Calculated properties

[r2SCAN+rVV10] Ca12Bi4PN3 (Im-3m, cubic): formation enthalpy = -1.22 eV per atom
[r2SCAN] BaMg7Zn5 (Imm2): partial DOS of Ba 5d states at E_F per eV and Ba atom = 1.04, partial DOS of Zn 3d states at E_F per eV and Zn atom = 0.005
[HSE06] SrCaCo(PO4)2 (P-1): largest magnitude of the magnetisation integrated over one Co-centred atomic sphere = 2.59 μ_B
[r2SCAN] LuCuS2 (P3m1): CBM effective mass = 0.75 m₀
[r2SCAN] LaNiZnAl (R3m, rhombohedral): modulus of rigidity = 27.3 GPa, modulus of elasticity in tension = 73.3 GPa, Poisson's ratio σ = 0.34, crystallographic density D_x = 6.00 g/cm3, bulk modulus B = 74.9 GPa, universal anisotropy = 1.1
[r2SCAN] CrMnFe (I4mm, tetragonal): 3d orbital population per Cr atom (occupied states) = 5.1, chromium 3d band centre (filled states only, Fermi level at zero) = -2.78 eV, 3d orbital population per Mn atom (occupied states) = 5.7, manganese 3d band centre (filled states only, Fermi level at zero) = -2.69 eV, 3d orbital population per Fe atom (occupied states) = 6.7, iron 3d band centre (filled states only, Fermi level at zero) = -3.11 eV
[r2SCAN] HfTi2Si2 (P4/mbm, tetragonal): shortest Si–Si bond length = 2.41 angstrom, NN Ti–Si separation = 2.61 angstrom, NN Hf–Si separation = 2.72 angstrom
[r2SCAN] Nb3CrGa2C2 (P3m1, trigonal): imaginary part of the dielectric constant due to interband transitions at 3 eV = 18, imaginary part of the dielectric constant due to interband transitions at 5 eV = 14
[r2SCAN] La2Pd4GeSi3 (P-4m2): V/N = 18.7 Å³/atom
[r2SCAN+rVV10] Ag3ReCl7 (Cm): m_h* (18° from a*) = 2.6 m₀, hole eff. mass (b direction) = 3.8 m₀, hole effective mass at 18 degrees from the crystallographic c direction = 15 m₀
[r2SCAN] Ti3PS3 (I4132, cubic): ε′(633 nm) = 2.7, imaginary part of the dielectric function at 633 nm = 10
[r2SCAN] V2MnRu3 (P4/mmm, tetragonal) (remark: metallic, and in good metals electrons carry most of the heat): B/G = 2.01, longitudinal wave speed c_L = 6.30 km s⁻¹, shear wave velocity = 3.45 km s⁻¹, average acoustic velocity = 3.85 km s⁻¹, Debye temperature = 479 K, amorphous limit of the lattice thermal conductivity = 1.3 W/m·K
[r2SCAN] Ag6IF12 (R-3, rhombohedral): formation enthalpy = -1.29 eV per atom
[r2SCAN] YCu6Si2 (P4/mmm): unscreened Drude plasma frequency ħω_p = 5.72 eV, smallest eigenvalue of the unscreened plasma frequency tensor = 5.57 eV, position of the lowest plasmon resonance = 15.34 eV, −ε′/ε″ (633 nm) = 0.72, solar energy absorption of an opaque layer = 35 %, luminous transmittance of a 10 nm thick film = 38 %
[r2SCAN] Fe3CoPd4 (C2/m, monoclinic): ⟨V_Bader⟩(Fe) = 11.0 Å3, ⟨V_Bader⟩(Co) = 11.4 Å3, ⟨V_Bader⟩(Pd) = 16.1 Å3
[r2SCAN] Ti2AlGe3 (Amm2, orthorhombic): imaginary part of the dielectric constant due to interband transitions at 0.5 eV = 40, imaginary part of the dielectric constant due to interband transitions at 0.75 eV = 35, imaginary part of the dielectric constant due to interband transitions at 1 eV = 27, imaginary part of the dielectric constant due to interband transitions at 1.25 eV = 28, imaginary part of the dielectric constant due to interband transitions at 1.5 eV = 23, imaginary part of the dielectric constant due to interband transitions at 2 eV = 22
[r2SCAN] Ca6SeS5 (C2/m): slope of E_g versus pressure = -38.3 meV/GPa, calculated band gap volume deformation potential = 2.28 eV, calculated V(∂E_g^dir/∂V) = 1.32 eV, bulk modulus B = 59.6 GPa
[r2SCAN+rVV10] K2AgPa2Se6 (C2/c, monoclinic): N(E_F) with SOC = 0.67 per eV per atom
[r2SCAN] Ti2Ni4Ga3 (C2/m): volume-normalised absorption cross-section of a small spherical particle in water over 400–700 nm = 9.6 μm²/μm³, volume-normalised absorption cross-section of a small spherical particle in water over 700–1350 nm = 5.5 μm²/μm³
[r2SCAN + SOC] ZnMnGeO4 (Pnma, orthorhombic): magnetocrystalline anisotropy K = 0.033 MJ/m³, magnetocrystalline anisotropy (MCA) = 0.017 meV per magnetic atom
[r2SCAN] RhZn2In (I-4m2, tetragonal): elastic tensor component C11 = 176 GPa, elastic tensor component C12 = 142 GPa, elastic tensor component C13 = 88.8 GPa, elastic tensor component C33 = 217 GPa, elastic tensor component C44 = 68.8 GPa, elastic tensor component C66 = 83.6 GPa
[r2SCAN] Ba3CaPt (P41, tetragonal): NN Ca–Pt separation = 2.84 angstrom, NN Ba–Pt separation = 3.04 angstrom
[r2SCAN+rVV10] K2LiRhBr6 (P-3m1): ⟨V_Bader⟩(K) = 23.5 Å3, ⟨V_Bader⟩(Li) = 3.6 Å3, ⟨V_Bader⟩(Rh) = 14.4 Å3, ⟨V_Bader⟩(Br) = 36.2 Å3
[r2SCAN] CuAuGe (P4/nmm): plasma frequency = 7.93 eV, square root of the mean-square Fermi velocity = 10.7 ×10⁵ m/s, ρ_0λ product = 8.67 ×10⁻¹⁶ Ω m², min. plasma freq. = 7.26 eV, ħω_p (max) = 8.25 eV, best-axis ρλ = 8.11 ×10⁻¹⁶ Ω m²